Calculated properties

pristine am-InGaZnO4 surface, surface O atom (bonded to Ga, Zn and In, and to Ga of the adsorbate; 1.8 Å below the adsorbate-free surface's top heavy atom) beside reacted GaMe3 (split into C2H6Ga (on O) and CH3 (on Ga)), at a coverage of 0.86/nm² by HSE06 ΔSCF on r2SCAN+rVV10 geometries (remark: its lab check passed, but had no case like this; one small patch, and a learned potential made the glass; other products may be lower) => core-level O 1s binding energy (from the vacuum level of the adsorbate-free surface, calibrated to one measured line) 536.70 eV, core-level O 1s binding-energy shift (relative to the substrate's own line) 0.65 eV